| compound | symmetry | functional | result |
|---|---|---|---|
| Au₃CsK₂ | P4/mmm, no. 123 | r2SCAN | electron DOS effective mass 0.54 m_0; Nc at room temperature 9.9e+18 cm⁻³; CB1–CB2 separation 1.04 eV; mh 0.17 m_0; mh* (DOS) 0.16 m_0; NV (300 K) 1.6e+18 cm⁻³ |
| SrFeTeO6 | C2 | r2SCAN+U | electron DOS effective mass 1.8 m_0; Nc at room temperature 6e+19 cm⁻³; energy separation to the next conduction band of the same spin 3.89 eV; energy of the opposite-spin conduction band minimum above the CBM 1.25 eV; mh 6.7 m_0; mh* (DOS) 5.8 m_0 |
| Ba₂S₄SnSr | Imma, no. 74 | r2SCAN+rVV10 | electron DOS effective mass 0.50 m_0; Nc at room temperature 8.9e+18 cm⁻³; CB1–CB2 separation 0.15 eV; mh 0.86 m_0; mh* (DOS) 2.1 m_0; NV (300 K) 7.7e+19 cm⁻³ |
| AlBa₂BiSe₅ | Cmc2₁, no. 36 | r2SCAN+rVV10 | electron DOS effective mass 1.2 m_0; Nc at room temperature 3.4e+19 cm⁻³; CB1–CB2 separation 0.00 eV; mh 1.2 m_0; mh* (DOS) 1.9 m_0; NV (300 K) 6.5e+19 cm⁻³ |
| CrHo₂S₄ | Pca2₁, no. 29 | r2SCAN | electron DOS effective mass 0.73 m_0; Nc at room temperature 1.6e+19 cm⁻³; energy separation to the next conduction band of the same spin 0.16 eV; mh 2.6 m_0; mh* (DOS) 2.7 m_0; NV (300 K) 1.1e+20 cm⁻³ |
| AuBrCs₂F₈ | Immm, no. 71 | r2SCAN | electron DOS effective mass 33 m_0; Nc at room temperature 4.7e+21 cm⁻³; CB1–CB2 separation 1.24 eV; mh 9.6 m_0; mh* (DOS) 11 m_0; NV (300 K) 8.9e+20 cm⁻³ |
| C₂₂H₁₄F₂ | P1̄, no. 2 | r2SCAN+rVV10 | electron DOS effective mass 5.6 m_0; Nc at room temperature 3.3e+20 cm⁻³; CB1–CB2 separation 0.00 eV; mh 17 m_0; mh* (DOS) 9.2 m_0; NV (300 K) 7e+20 cm⁻³ |
| SnBr₄·5H₂O | C2/c, no. 15 | r2SCAN+rVV10 | electron DOS effective mass 0.75 m_0; Nc at room temperature 1.6e+19 cm⁻³; CB1–CB2 separation 0.52 eV; mh 9.1 m_0; mh* (DOS) 9.1 m_0; NV (300 K) 6.8e+20 cm⁻³ |
| RbAgC2 | P4/mmm | r2SCAN | electron DOS effective mass 3.6 m_0; Nc at room temperature 1.7e+20 cm⁻³; CB1–CB2 separation 0.00 eV; mh 1.2 m_0; mh* (DOS) 2.8 m_0; NV (300 K) 1.2e+20 cm⁻³ |
| Na4Ce3NdS8 | R-3m | r2SCAN | electron DOS effective mass 1.6 m_0; Nc at room temperature 5e+19 cm⁻³; energy separation to the next conduction band of the same spin 0.00 eV; energy of the opposite-spin conduction band minimum above the CBM 0.04 eV; mh* (DOS) 18 m_0; NV (300 K) 2e+21 cm⁻³ |
| FrCoAlF6 | Imma | r2SCAN+U | electron DOS effective mass 40 m_0; Nc at room temperature 6.4e+21 cm⁻³; energy separation to the next conduction band of the same spin 0.94 eV; mh 32 m_0; mh* (DOS) 23 m_0; NV (300 K) 2.8e+21 cm⁻³ |
| FeO₂₄P₆Ti₃V₂ | R3, no. 146 | r2SCAN+U | electron DOS effective mass 6.5 m_0; Nc at room temperature 4.2e+20 cm⁻³; energy separation to the next conduction band of the same spin 0.12 eV; energy of the opposite-spin conduction band minimum above the CBM 0.13 eV; mh* (DOS) 18 m_0; NV (300 K) 1.8e+21 cm⁻³ |
| CaTiF₆ (calcium hexafluorotitanate) | R3̄, no. 148 | r2SCAN | electron DOS effective mass 27 m_0; Nc at room temperature 3.4e+21 cm⁻³; CB1–CB2 separation 0.00 eV; mh 12 m_0; mh* (DOS) 28 m_0; NV (300 K) 3.7e+21 cm⁻³ |
| AuBiCl₆ | P1̄, no. 2 | r2SCAN+rVV10 | electron DOS effective mass 5.2 m_0; Nc at room temperature 3e+20 cm⁻³; CB1–CB2 separation 0.08 eV; mh 7.5 m_0; mh* (DOS) 8.7 m_0; NV (300 K) 6.4e+20 cm⁻³ |
| AgAlP₂S₆ | Fdd2, no. 43 | r2SCAN | electron DOS effective mass 1.4 m_0; Nc at room temperature 4.2e+19 cm⁻³; CB1–CB2 separation 0.65 eV; mh 3.2 m_0; mh* (DOS) 5.4 m_0; NV (300 K) 3.1e+20 cm⁻³ |
| 6H-perovskite Ba₃O₉Ru₂Y | - | r2SCAN | electron DOS effective mass 14 m_0; Nc at room temperature 1.4e+21 cm⁻³; energy separation to the next conduction band of the same spin 0.00 eV; mh 4.5 m_0; mh* (DOS) 6.1 m_0; NV (300 K) 3.8e+20 cm⁻³ |
| As₂CaRb₂Zn | Ibam, no. 72 | r2SCAN+rVV10 | electron DOS effective mass 0.19 m_0; Nc at room temperature 2.1e+18 cm⁻³; CB1–CB2 separation 0.31 eV; mh 1.3 m_0; mh* (DOS) 2.8 m_0; NV (300 K) 1.2e+20 cm⁻³ |
| KSbO3 | Fd-3m | r2SCAN | electron DOS effective mass 0.29 m_0; Nc at room temperature 3.9e+18 cm⁻³; CB1–CB2 separation 2.46 eV; mh 3.4 m_0; mh* (DOS) 12 m_0; NV (300 K) 1.1e+21 cm⁻³ |
| Ag₂N₄O₈Pd | P2₁/c, no. 14 | r2SCAN | electron DOS effective mass 6.2 m_0; Nc at room temperature 3.9e+20 cm⁻³; CB1–CB2 separation 0.00 eV; mh 5.8 m_0; mh* (DOS) 7.1 m_0; NV (300 K) 4.7e+20 cm⁻³ |
| CrMg₃₀O₃₂Ti | P4/mmm, no. 123 | r2SCAN+U | electron DOS effective mass 7.9 m_0; Nc at room temperature 5.6e+20 cm⁻³; energy separation to the next conduction band of the same spin 0.16 eV; energy of the opposite-spin conduction band minimum above the CBM 0.16 eV; mh* (DOS) 20 m_0; NV (300 K) 2.2e+21 cm⁻³ |
| C₂H₆N₆ | P2₁/c, no. 14 | r2SCAN+rVV10 | electron DOS effective mass 18 m_0; Nc at room temperature 1.9e+21 cm⁻³; CB1–CB2 separation 0.00 eV; mh 10 m_0; mh* (DOS) 15 m_0; NV (300 K) 1.5e+21 cm⁻³ |
| OS₂Tm₂ | P2₁/c, no. 14 | r2SCAN | electron DOS effective mass 6.0 m_0; Nc at room temperature 3.7e+20 cm⁻³; CB1–CB2 separation 0.00 eV; mh 1.1 m_0; mh* (DOS) 1.3 m_0; NV (300 K) 3.9e+19 cm⁻³ |
| Li10B14O25Cl2 | F23 | r2SCAN | electron DOS effective mass 1.7 m_0; Nc at room temperature 5.5e+19 cm⁻³; CB1–CB2 separation 0.83 eV; mh 8.5 m_0; mh* (DOS) 18 m_0; NV (300 K) 1.9e+21 cm⁻³ |
| AcC₂CsO₆ | C2/c, no. 15 | r2SCAN | electron DOS effective mass 1.6 m_0; Nc at room temperature 4.9e+19 cm⁻³; CB1–CB2 separation 0.20 eV; mh 9.2 m_0; mh* (DOS) 14 m_0; NV (300 K) 1.4e+21 cm⁻³ |
| Ni₂O₄Pd | Cmmm, no. 65 | r2SCAN+U | electron DOS effective mass 0.87 m_0; Nc at room temperature 2e+19 cm⁻³; energy separation to the next conduction band of the same spin 1.01 eV; mh 1.2 m_0; mh* (DOS) 1.3 m_0; NV (300 K) 3.6e+19 cm⁻³ |
| C24H16F4N2O4 | P-1 | r2SCAN+rVV10 | electron DOS effective mass 16 m_0; Nc at room temperature 1.7e+21 cm⁻³; CB1–CB2 separation 0.49 eV; mh 9.1 m_0; mh* (DOS) 9.0 m_0; NV (300 K) 6.8e+20 cm⁻³ |
| Ba₂IrNbO₆ | Fm3̄m, no. 225 | r2SCAN | electron DOS effective mass 3.8 m_0; Nc at room temperature 1.8e+20 cm⁻³; CB1–CB2 separation 0.00 eV; mh 1.9 m_0; mh* (DOS) 11 m_0; NV (300 K) 9.1e+20 cm⁻³ |
| Al₂Cs₂O₇Sb₂ | P3̄m1, no. 164 | r2SCAN | electron DOS effective mass 1.2 m_0; Nc at room temperature 3.5e+19 cm⁻³; CB1–CB2 separation 1.23 eV; mh 10 m_0; mh* (DOS) 24 m_0; NV (300 K) 3e+21 cm⁻³ |
| B₂Ba₂FeO₆ | P1̄, no. 2 | r2SCAN+U | electron DOS effective mass 21 m_0; Nc at room temperature 2.4e+21 cm⁻³; energy separation to the next conduction band of the same spin 0.01 eV; mh 8.5 m_0; mh* (DOS) 9.8 m_0; NV (300 K) 7.7e+20 cm⁻³ |
| RbCdBrCl2 | P4/mmm | r2SCAN+rVV10 | electron DOS effective mass 0.25 m_0; Nc at room temperature 3.1e+18 cm⁻³; CB1–CB2 separation 3.33 eV; mh 0.74 m_0; mh* (DOS) 1.3 m_0; NV (300 K) 3.8e+19 cm⁻³ |
| Cl₃H₂K | C2/c, no. 15 | r2SCAN | electron DOS effective mass 0.44 m_0; Nc at room temperature 7.4e+18 cm⁻³; CB1–CB2 separation 1.19 eV; mh 3.0 m_0; mh* (DOS) 7.0 m_0; NV (300 K) 4.6e+20 cm⁻³ |
| LuN (lutetium nitride) | Fm3̄m, no. 225 | r2SCAN | electron DOS effective mass 0.52 m_0; Nc at room temperature 9.5e+18 cm⁻³; mh 0.45 m_0; mh* (DOS) 1.0 m_0; NV (300 K) 2.7e+19 cm⁻³; ΔE(VB1–VB2) 0.00 eV |